We ran PBE0-D3(BJ) on r2SCAN+rVV10 geometries on one He atom in Si40O40N18C10H14 model of amorphous SiOCN with 11 at.% hydrogen (at one cell's lowest site, centred 2.88 Å from the nearest atom of the undisturbed glass, closest contact He to H 2.87 Å) (remark: not checked against measurements; the glass is a bond-switching model) and found that its solution energy (from the free gas, negative if bound) is -0.05 eV.
We ran PBEsol on rescaled r2SCAN geometries on C bound to a monovacancy in iridium (Ir) (Fm-3m) (C next to 5 Ir, including the vacancy's formation, C taken from diamond) (remark: not checked against measurements) and found that its solution energy (without zero-point energy) is 3.41 eV.
We ran r2SCAN meta-GGA on amorphous WN with one added K atom (relaxed from the largest voids, mean over sites) (remark: not checked against measurements; a learned potential made the glass) and found that its solution energy (against bulk K) is 1.11 eV.
We ran r2SCAN+rVV10 on r2SCAN geometries on Bi interstitial in hydrogenated amorphous silicon carbonitride (a-SiCN:H, 39 at.% H) (charge -1, Fermi level at mid-gap, mean over cells' lowest sites) (remark: not checked against measurements; the glass is a bond-switching model) and found that its solution energy (against bulk Bi) is 1.82 eV and its solution energy (against a free Bi atom) is -0.73 eV.
We ran r2SCAN meta-GGA on an excess Cu atom in BPSG with B:P:Si = 3:2:14 (charge +1, Fermi level at mid-gap, mean over cells' lowest sites) (remark: not checked against measurements; the glass is a bond-switching model) and found that its solution energy (against bulk Cu) is 1.19 eV and its solution energy (against a free Cu atom) is -2.71 eV.
We ran DD-PBE0 on r2SCAN geometries on an extra Co atom in hydrogenated amorphous silicon carbide (SiC:H) with 42% H (charge -1, Fermi level at mid-gap, mean over cells' lowest sites) (remark: not checked against measurements; the glass is a bond-switching model; the glass settled further in some cells) and found that its solution energy (against a free Co atom) is -1.26 eV.
We ran HSE06 on r2SCAN geometries on an extra Ru atom in amorphous SiOₓ with x = 1.5 (charge +2, Fermi level at mid-gap, mean over cells' lowest sites) (remark: not checked against measurements; the glass is a bond-switching model; the glass settled further in some cells) and found that its solution energy (against a free Ru atom) is -1.05 eV.
We ran DD-PBE0 on r2SCAN geometries on an extra Mo atom in organosilicate glass (SiCOH) with one methyl group to each Si (charge +2, Fermi level at mid-gap, mean over cells' lowest sites) (remark: not checked against measurements; the glass is a bond-switching model) and found that its solution energy (against a free Mo atom) is -0.48 eV.
We ran rev-vdW-DF2 on r2SCAN+rVV10 geometries on one HF molecule in amorphous Si28B6P4O75 (BPSG, 3 B : 2 P : 14 Si) (at one cell's lowest site, centred 2.12 Å from the nearest atom of the undisturbed glass, closest contact H to O 1.47 Å) (remark: not checked against measurements; the glass is a bond-switching model; for the intact gas, which may also react with the glass) and found that its solution energy (from the free gas, negative if bound) is -0.33 eV.
When interstitial Al in Ti2CN (I41/amd) (an ordered alloy) is calculated with PBEsol on r2SCAN geometries (remark: not checked against measurements), the solution energy (against bulk Al) is 7.53 eV.
We ran DD-PBE0 on r2SCAN geometries on an extra Ru atom in amorphous La2Si2O7 (charge +3, Fermi level at mid-gap, mean over cells' lowest sites) (remark: not checked against measurements; a learned potential made the glass; the glass settled further in some cells) and found that its solution energy (against a free Ru atom) is -2.59 eV.
When amorphous Sc2O3 with one added Cu atom (charge +2, Fermi level at mid-gap, mean over cells' lowest sites) is calculated with PBEsol on r2SCAN geometries (remark: not checked against measurements; a learned potential made the glass), the solution energy (against bulk Cu) is 1.62 eV and the solution energy (against a free Cu atom) is -2.46 eV.
When one He atom in organosilicate glass (SiCOH) with CH2 as a quarter of its bridges (modelled as Si32C16O48H32) (at one cell's lowest site, centred 3.18 Å from the nearest atom of the undisturbed glass, closest contact He to O 3.17 Å) is calculated with PBE0-D3(BJ) on r2SCAN+rVV10 geometries (remark: not checked against measurements; the glass is a bond-switching model), the solution energy (from the free gas, negative if bound) is -0.04 eV.
When Al_Ti in titanium silicon carbide (Ti3SiC2) (P63/mmc) (the lowest of the inequivalent sites) is calculated with PBEsol on r2SCAN geometries (remark: not checked against measurements), the solution energy (against bulk Al and bulk Ti) is 2.35 eV.
We ran RPBE on r2SCAN geometries on Mo_i in diniobium nitride (Nb2N) (P-31m) (remark: not checked against measurements; a lower, disordered structure isn't counted) and found that its solution energy (against bulk Mo) is 6.48 eV.
We ran r2SCAN+rVV10 on r2SCAN geometries on an extra Cu atom in hydrogenated amorphous silicon carbide (SiC:H) with 42% H (charge +1, Fermi level at mid-gap, mean over cells' lowest sites) (remark: not checked against measurements; the glass is a bond-switching model) and found that its solution energy (against bulk Cu) is 2.31 eV and its solution energy (against a free Cu atom) is -1.82 eV.